formula & symmetry & case & method & approximate Cu share of the projected DOS at the Fermi level [%] & approximate Al share of the projected DOS at the Fermi level [%] & approximate Ge share of the projected DOS at the Fermi level [%] \\
\hline
CuAl$_{2}$ & I4/mcm & germanium atoms randomly occupying aluminum lattice sites, Al-site fraction 4%, overall site fraction 2.9/100 & r2SCAN on PBEsol geometries & 53 & 43 & 4 \\